Computed values

Task: estimate the DFT-LDA result for Si8Ge7C [F-43m].
Answer: density of states within about 0.4 eV of the Fermi energy 0.090 states/eV per atom

Task: estimate the r2SCAN meta-GGA result for B1 In1 Sb2 [P-4m2, tetragonal].
Answer: density of states within about 0.4 eV of the Fermi energy 0.104 states/eV per atom

Task: estimate the r2SCAN meta-GGA result for Si substituting for As in In2PAs [R-3m] (14.3% Si).
Answer: density of states within about 0.4 eV of the Fermi energy 0.426 states/eV per atom

Q: What does DFT (PBE) give for Hf replacing W (Hf(W)) in C1 N1 Nb1 W1 [Pmm2, orthorhombic] (under -4.5% of biaxial strain in the (010) plane (on the ordered crystal's own axes), 1 in 8)?
A: The density of states within about 0.4 eV of the Fermi energy is 0.198 states/eV per atom.

Task: estimate the DFT (PBEsol) result for ordered MoAs0.5P1.5 [Cm, monoclinic].
Answer: density of states within about 0.4 eV of the Fermi energy 0.324 states/eV per atom and ΔE_mix vs. C2/m MoP2 and C2/m MoAs2 28.69 meV per atom

Task: estimate the DFT (PBE) result for Co4 Cu5 Ni1 Pt2 [Pmm2, orthorhombic].
Answer: density of states within about 0.4 eV of the Fermi energy 0.996 states/eV per atom, spin polarisation near the Fermi level -57.30 %, largest atomic spin magnetic moment 1.781 μB and ΔE_mix vs. Pmm2 Co4Ni3Cu5 and Pmm2 Co4Pt3Cu5 -12.14 meV per atom

Task: estimate the r2SCAN meta-GGA result for a neutral Ni vacancy in PdNiGe2 [Pmn21] (32-atom cell).
Answer: density of states within about 0.4 eV of the Fermi energy 0.295 states/eV per atom

Task: estimate the DFT (PBEsol) result for Li replacing Ni (Li(Ni)) (next to 2 Cu and 6 Sn) in Au1 Cu1 Ni2 Sn4 [P2/m, monoclinic] (1 in 8).
Answer: density of states within about 0.4 eV of the Fermi energy 0.413 states/eV per atom

Q: What does r2SCAN+SOC give for Bi substituting for Nb (next to 2 C and 4 N) in Nb2WCN2 [Amm2] (1 in 10)?
A: The density of states within about 0.4 eV of the Fermi energy is 0.146 states/eV per atom.

Task: estimate the r2SCAN meta-GGA result for Au replacing Cu (Au(Cu)) (site 3 of 3) in η2-AlCu [C2/m, monoclinic] (1 in 15).
Answer: density of states within about 0.4 eV of the Fermi energy 0.179 states/eV per atom

Q: What does r2SCAN meta-GGA give for Mn replacing Ni (Mn(Ni)) in Co2 Ni2 Ru1 [R-3m, rhombohedral] (25% Mn)?
A: The density of states within about 0.4 eV of the Fermi energy is 1.066 states/eV per atom, the spin polarisation near the Fermi level is -38.19 %, the total spin magnetic moment of the cell is 12.22 μB and the largest atomic spin magnetic moment is 2.980 μB.

Q: What does DFT (PBE) give for a neutral Ni-on-As antisite in nickeline (NiAs) [P63/mmc] (32-atom cell)?
A: The density of states within about 0.4 eV of the Fermi energy is 0.670 states/eV per atom.

Q: What does r2SCAN meta-GGA give for Al3 Co1 Ti2 [Pmm2, orthorhombic]?
A: The density of states within about 0.4 eV of the Fermi energy is 0.624 states/eV per atom, the spin polarisation near the Fermi level is -2.80 % and the largest atomic spin magnetic moment is 1.341 μB.

Q: What does vdW-DF-cx give for alpha-chromium (remark: doubtful)?
A: The density of states within about 0.4 eV of the Fermi energy is 0.701 states/eV per atom.

Q: What does r2SCAN+rVV10 give for a neutral Si-on-Ni antisite (next to 2 Co, 4 Ge, 2 Ni and 2 Si) in CoNi3SiGe3 [Pm] (32-atom cell)?
A: The density of states within about 0.4 eV of the Fermi energy is 0.348 states/eV per atom.

Task: estimate the DFT (PBE) result for a neutral Sb-on-Ga antisite (next to 3 As and 1 Sb) in CuPt-ordered Ga2AsSb [R3m] (28-atom cell).
Answer: density of states within about 0.4 eV of the Fermi energy 0.094 states/eV per atom

Task: estimate the PBE+D3(BJ) result for Ge replacing In (Ge(In)) in Ga1 In1 P1 Sb1 [P3m1, trigonal] (1 in 9).
Answer: density of states within about 0.4 eV of the Fermi energy 0.195 states/eV per atom

Q: What does MS2 give for C1 N1 Ta1 Ti1 [R3m, rhombohedral]?
A: The density of states within about 0.4 eV of the Fermi energy is 0.325 states/eV per atom.

Q: What does DFT (PBEsol) give for Ti3Co3Ge2Si [P3]?
A: The density of states within about 0.4 eV of the Fermi energy is 0.745 states/eV per atom.

Task: estimate the PBE+D3(BJ) result for In substituting for Sn in a sheet of SnO (25% In) (remark: doubtful).
Answer: density of states within about 0.4 eV of the Fermi energy 0.356 states/eV per atom

Q: What does r2SCAN meta-GGA give for a neutral C vacancy (V(C)) in C1 Ge1 Si2 [R3m, rhombohedral] (28-atom cell)?
A: The density of states within about 0.4 eV of the Fermi energy is 0.161 states/eV per atom.

Task: estimate the rev-vdW-DF2 result for Mo1 S4 Ta1 [C2/m, monoclinic].
Answer: density of states within about 0.4 eV of the Fermi energy 0.496 states/eV per atom

Q: What does r2SCAN meta-GGA give for In3P2As [P-3m1]?
A: The density of states within about 0.4 eV of the Fermi energy is 0.423 states/eV per atom.

Task: estimate the DFT (PBEsol) result for a neutral Ni vacancy (V(Ni)) in Al4 Cu1 Ni1 W2 [P4/mmm, tetragonal] (32-atom cell).
Answer: density of states within about 0.4 eV of the Fermi energy 0.749 states/eV per atom